Formula	Symmetry	Functional	Cell parameter a [Å]	Unit-cell parameter b [Å]	c-axis length [Å]
DyFe4Si2	Pmn21, #31	PBE	3.750	7.165	7.046